First-principles data

| Crystal | Space group | Case | Functional | Remark | Result | experiment |
|---|---|---|---|---|---|---|
| cubic Y2O3 | Ia-3 | Si on Y's site | HSE06 | some electrons of Si_Y(-2) may be the host's own; shallow levels aren't counted | lowest stable charge -2 e | - |
| cubic manganese ruthenium silicide Mn2RuSi | #216 | (1 1 1)-oriented surface, outermost layer Mn, subsurface Si | r2SCAN | - | work function 3.11 eV | - |
| triclinic ordered Hf0.25Ti0.75O2 | #2 | v_O migration, ion charge: -2, path: the easiest | r2SCAN on a learned potential's paths | - | migration barrier 0.81 eV | - |
| tetragonal potassium silver selenide KAgSe | #129 | (1 0 0)-oriented surface, outermost layer KAgSe, subsurface KAgSe | r2SCAN+rVV10 | - | outer atoms move out from slab middle (K) 0.13 Å; outer atoms move out from slab middle (Ag) -0.39 Å; outer atoms move out from slab middle (Se) 0.03 Å | - |
| trigonal PdSrTeO6 | #149 | (0001)-oriented surface, outermost layer a half-occupied layer of Sr, subsurface 3 O, from the bulk band edges | HSE06 | - | ionization potential 5.09 eV | - |
| wurtzite ZnS | P63mc | (10-10) surface, ending in ZnS over ZnS, from the bulk band edges | r2SCAN | - | ionization potential 6.34 eV | ZnS (phase not stated): ionisation energy = 7.5 eV (photothreshold) |
| rhombohedral Ti3Y4GeO14 | #166 | N substitutional on O (N_O), Wyckoff position 18h (0.14, 0.86, 0.69), at the chemical potential limit most favourable to the defect | r2SCAN with HSE06 band edges | - | formation energy with Fermi level at valence band top (charge +3) -2.36 eV; formation energy with Fermi level at valence band top (charge +2) -0.75 eV; formation energy with Fermi level at valence band top (charge 0) 3.44 eV; formation energy with Fermi level at valence band top (charge -1) 4.89 eV | - |
| orthorhombic Nb2Cs5S4Cl9 | #71 | self-localized hole | r2SCAN+rVV10 | - | trapping energy 0.40 eV; level above valence band 0.94 eV; distortion energy 0.54 eV | - |
| tetragonal Bi2OSe2 | #129 | (0 0 1)-oriented surface, outermost layer Se, subsurface Bi | r2SCAN+rVV10 | - | filled surface states above valence top 0.19 eV; tensile surface stress averaged over directions 0.9 N/m | - |
| orthorhombic yttrium manganese boride Y3MnB7 | #63 | (1 0 0)-oriented surface, outermost layer Y3MnB7, subsurface Y3MnB7 | r2SCAN | - | moment within spheres of topmost atoms (Mn) 3.00 μB | - |
| Y5Ir3 | P4/ncc | (001) surface, ending in half a plane of Y over 4 Y | r2SCAN | - | outer atoms move out from slab middle (Y) 0.11 Å | - |
| triclinic silver molybdenum oxide Ag6Mo10O33 | #2 | H in an interstitial position (H_i) | r2SCAN with HSE06 band edges | further charges may be stable | zero phonon line (hole capture at charge 0) 2.03 eV; relaxation energy (hole capture at charge 0) 0.57 eV; mean phonon energy (hole capture at charge 0) 79 meV; classical barrier to nonradiative capture (hole capture at charge 0) 0.94 eV; emission peak if radiative (hole capture at charge 0) 1.46 eV; emission width at 300 K (hole capture at charge 0) 0.52 eV | - |
| orthorhombic Ba5P2O2 | #46 | missing O atom (v_O), at (0, 0, 0.4), Wyckoff 4a | r2SCAN+rVV10 with HSE06 band edges | - | transition level above valence band (0/-1) 1.72 eV; transition level below conduction band (0/-1) 0.15 eV | - |
| A-type La2O3 | - | pair made of an Y substitutional on La and a missing La atom (Y_La–v_La) | HSE06 | the host may rearrange around Y_La–v_La(-1) | transition level above valence band (-1/-3) 1.72 eV; transition level below conduction band (-1/-3) 3.59 eV | - |
| tetragonal CdBeGe2P4 | #82 | Ge-on-Be antisite defect (Ge_Be) | r2SCAN with HSE06 band edges | further charges may be stable | transition level above valence band (+2/+1) 0.95 eV; transition level below conduction band (+2/+1) 0.77 eV; transition level above valence band (+1/0) 1.27 eV; transition level below conduction band (+1/0) 0.44 eV | - |
| K2Ge(IO3)6 | R-3 | As on Ge's site | HSE06 | - | transition level above valence band (+1/-1) 3.02 eV; transition level below conduction band (+1/-1) 1.51 eV | - |
| orthorhombic ScAsS3 | #62 | Se substitutional on As (Se_As) | r2SCAN+rVV10 with HSE06 band edges | - | zero phonon line (electron capture at charge +1) 1.00 eV; relaxation energy (electron capture at charge +1) 0.76 eV; mean phonon energy (electron capture at charge +1) 20 meV; lower bound on the Huang Rhys factor (electron capture at charge +1) 37.3; classical barrier to nonradiative capture (electron capture at charge +1) 0.02 eV | - |
| CaSi(BO3)2 | R-3 | self-trapped electron | r2SCAN | - | trapping energy 1.11 eV; level below conduction band 3.56 eV; distortion energy 2.45 eV; hopping barrier 0.71 eV | - |
| β-Ga2O3 | #12 | pair made of an Al substitutional on Ga and a Ti substitutional on Ga (Al_Ga–Ti_Ga) | PBE0 | - | transition level above valence band (+1/0) 3.88 eV | - |
| orthorhombic hafnium titanium nitride HfTi2N | #65 | (1 1 0)-oriented surface, outermost layer a half-occupied layer of Hf, subsurface Ti | r2SCAN | - | surface energy 2.48 J/m² | - |
| C5H3Br2HgI2N | C2/c | - | r2SCAN+rVV10 | - | nearest neighbours (C–H) 1.08 Å; nearest neighbours (C–N) 1.33 Å; nearest neighbours (C–C) 1.39 Å; nearest neighbours (C–Br) 1.89 Å; nearest neighbours (Hg–N) 2.52 Å; nearest neighbours (Hg–I) 2.65 Å | - |
| CoN | F-43m | - | r2SCAN | - | net moment 0.00 μB per atom | - |
| D022 Ni3Ta | #139 | (0 0 1)-oriented surface, outermost layer TaNi, subsurface 2 Ni | r2SCAN | - | work function 4.50 eV | - |
| tetragonal Sr-Pd-Sn compound SrPdSn3 | #107 | Mg as a dilute alloying solute | r2SCAN | it replaces Sn | heat of solution at saturation 0.36 eV; change of volume -4.3 Å³ per solute atom | - |